Q: What does HSE06 give for Al2CoTi (P4/mmm, tetragonal) (remark: doubtful: it includes the strain energy of another functional's geometry)?
A: The formation enthalpy is -0.42 eV atom⁻¹.

Task: estimate the PBEsol result for RbKMgGeO4 (I-4).
Answer: electron effective mass m* 0.39 m_e

Q: What does BLYP+U give for Zn2BeTe3 (Imm2, orthorhombic)?
A: The total (electronic + ionic) dielectric constant is 11.7.

Task: estimate the r2SCAN result for Ga2Ti4VTa (I4/mmm, tetragonal) (-1% equibiaxial strain in (001)).
Answer: density of states N(E) averaged over approximately E_F ± 0.2 eV 1.022 states/eV per atom, spin polarization around the Fermi energy -9.15 %, maximum site-projected spin moment 1.940 Bohr magnetons, strain energy per atom 0.966 meV per atom and direction-averaged in-plane stress σ_ip (positive for tension) -0.720 GPa

Q: What does HSE06 give for CdCa3 (Pm-3m, cubic)?
A: The V/N is 35.3 A^3/atom.

Q: What does r2SCAN give for Al3Cu2Ni (Cmmm, orthorhombic) (in the PtCu2Al3 lattice)?
A: The total EPC strength λ is 0.382 and the mean free path of electrons at room temperature is 16.36 nm.

Task: estimate the r2SCAN result for Al4Ni3Fe (P4/mmm, tetragonal).
Answer: density of states N(E) averaged over approximately E_F ± 0.2 eV 0.564 states/eV per atom

Q: What does HSE06 give for ZrCu2P2 (P-3m1, trigonal) (+4.5% axial strain along [0001] at fixed cross-section)?
A: The lowest Γ-point phonon frequency excluding acoustic modes (imaginary reported as negative) is 104.5 cm^-1.

Q: What does PBEsol give for CuPdHf4 (P4/mmm, tetragonal)?
A: The bulk modulus is 139 GPa.

Q: What does PBEsol give for Mo4Hf (R-3m, rhombohedral) (remark: without LO-TO splitting)?
A: The highest optical phonon frequency at Γ is 237 cm^-1.

Task: estimate the DD-PBE0 result for Ga2ZnSeSTe2 (P1, triclinic).
Answer: theoretical E_g 2.03 eV

Q: What does r2SCAN give for CoSiN2 (P63/mmc, hexagonal) (in the CoCN2 lattice) (remark: without LO-TO splitting)?
A: The highest optical phonon frequency at Γ is 1364 cm^-1.

Q: What does PBEsol+SOC give for Co6MoTi (P4/mmm, tetragonal) (in the TiMoRu6 lattice) (remark: doubtful)?
A: The theoretical E_g is 0.00 eV.

Task: estimate the r2SCAN result for MgCu2Sr2O2S2 (I4/mmm, tetragonal) (remark: doubtful).
Answer: directional harmonic mean hole mass ⟨1/m_h*⟩⁻¹ 0.909 m_e

Task: estimate the PET-OMat-S+D3(BJ) (machine-learned potential) result for Li2TeIBr5 (Cm, monoclinic) (ε_[100] = +1%, uniaxial).
Answer: strain energy per atom 0.338 meV per atom and σ (uniaxial, tension positive) 0.384 GPa

Task: estimate the LDA result for chalcopyrite cadmium germanium arsenide (I-42d, tetragonal).
Answer: V/N 24.3 A^3/atom